ωB97M-V//ωB97X-D3(BJ) run on gaseous SnMeF, name: fluoro(methyl)tin finished: tin 5p content of the orbital containing the added electron in the relaxed negative ion = 93 %, RMS orbital radius of the additional electron in the relaxed negative ion = 2.2 Å
r2SCAN meta-GGA run on N at the coincidence interface of Rh(111) with N-terminated wurtzite AlN(000-1), most energetically favourable site, 1 impurity atom per 0.75 nm², cell matching 4:3, misorientation 30°, strain on AlN -0.1%/-0.1% (remark: an idealized interface, with no sites tried inside the AlN) finished: distance from the N solute to the nearest Rh atom = 1.90 Å, Bader charge of solute N = -0.77 e, site volume of the N solute from Voronoi tessellation = 11.4 Å³
PBEsol on r2SCAN+rVV10 geometries run on M-phase (P21/c) ZrO2 (011) film with 8 layers of metal ions and vacuum on both sides, adsorbate density 1 H2O/38 Å² on each face (remark: not checked against measurements) finished: E_rel w.r.t. monoclinic P21/c bulk and H2O(g) at 0 K = 193.3 meV per cation
LAK on r2SCAN geometries run on amorphous In-Ga-Zn-O (In:Ga:Zn = 3:1:2), nearest metal to an H on metal at an O vacancy holding one H (charge -1; with two electrons trapped on metals) (remark: such values missed their lab check; a learned potential made the glass; some sites may ionize in a larger cell; most sites are probably less stable than at charge +1) finished: average magnitude of C_Q(⁶⁷Zn) over 4 such Zn sites = 19.2 MHz, smallest absolute ⁶⁷Zn NQCC (C_Q) of 4 sites with Zn in that position = 15.1 MHz, largest absolute ⁶⁷Zn quadrupole coupling constant C_Q among 4 sites occupied by Zn = 21.8 MHz, 1σ spread in the magnitude of C_Q(⁶⁷Zn) across 4 Zn sites = 2.9 MHz
HSE06-D3(BJ)//r2SCAN+rVV10 with a ωB97M-V cluster correction run on single-silanol-terminated (101) surface of α-cristobalite SiO2 with a hydroxyl density of 4.9 nm⁻², etch step (*O)3SiF + H2O(g) + H2O(g) → (*O)2SiF(OH) + *OH + H2O(g) (H2O breaking the Si-O back bond, with a second H2O as the proton's relay), periodic slab with a lateral area of 1.63 nm² (remark: not checked against measurements) finished: coadsorption energy E_coads of both reactant molecules (negative = bound) = -1.13 eV, net energy change from isolated reactants to isolated products = 0.37 eV, reaction energy ΔEr (free reactants to adsorbed products, desorption excluded) = -0.07 eV
RPBE + a Boltzmann size-effect model run on L21 AlHfNi2, Fuchs–Sondheimer p = 0, no grain-boundary scattering, averaged over orientations (remark: not checked against measurements; its bulk resistivity comes from a calculation that missed its lab check) finished: resistivity at 295 K for a film thickness of 5 nm = 46.8 micro-ohm cm, resistivity at 295 K for a film thickness of 10 nm = 41.2 micro-ohm cm, resistivity at 295 K for a film thickness of 20 nm = 38.6 micro-ohm cm, resistivity at 295 K for a film thickness of 50 nm = 37.1 micro-ohm cm
HSE06 hybrid DFT run on β-Si3N4, Mn dopant on a Si site, charge -2, spin 5/2, about Cs symmetry, nucleus: N with 2 Si at 1.64 Å and 1 Mn at 1.99 Å, 1.99 Å from the atom with the most spin finished: principal component of A(¹⁴N) with the smallest absolute value = 0.46 MHz, intermediate-magnitude principal value of the ¹⁴N hyperfine tensor = 0.87 MHz, A(¹⁴N) principal value (largest in magnitude) = 2.02 MHz, part of the ¹⁴N hyperfine constant a_iso due to core-electron spin polarization = -0.30 MHz
HSE06 hybrid DFT run on O interstitial in 3:2:1 (In:Ga:Zn) amorphous In-Ga-Zn oxide, at a site where it rests at charge 0 as a peroxide ion, with O bonded to Ga at 1.93 Å, In at 2.28 Å, and O bonded to In at 2.25 Å, Fermi level at the conduction band minimum, against ½O2 (remark: a learned potential made the glass; not checked against measurements, and a related check on crystals missed; one site in one model; includes a lasting rearrangement of the glass) finished: formation energy of the defect in the 0 charge state = 0.69 eV
optB88-vdW//rev-vdW-DF2 run on the reaction CH3NH* → CH2NH* + H* on Si-terminated TiSi(210) (axes b < c < a) (remark: the same calculation in rev-vdW-DF2 missed its lab check) finished: transition-state energy relative to the adsorbed reactant = 1.01 eV
DFT-LDA run on Gd-doped polar orthorhombic HfO2 (Pca2₁) with Gd on 6.25% of cation sites and charge-compensating vacancies on 1.56% of O sites, (001) film, +2% biaxial strain, one Hf30Gd2O63 SQS (remark: not checked against measurements) finished: a-axis length = 5.303 Å, unit-cell edge b = 5.095 Å, unit-cell dimension along the c axis = 4.964 Å
RPBE on rescaled PBEsol geometries run on cubic AlRu (Pm-3m, no. 221), (6 -1 1) surface plane, unreconstructed, vicinal to Al-ended (100), second lowest-energy edge termination in PBEsol at midway chemical potentials, whose least coordinated atom is Al with 4 neighbours, with 1 more Al atom per period than the crystal and its terraces would have (remark: not checked against measurements) finished: electron work function = 3.6 eV
r2SCAN+rVV10 run on Ru(0001) with 1.0 F per nm² on its terrace, etch step *Ru + *F → RuF(g) (the Ru is an adatom, and takes F from the terrace), 1.01 nm² cell (remark: not checked against measurements) finished: reaction energy with the products still adsorbed = 0.12 eV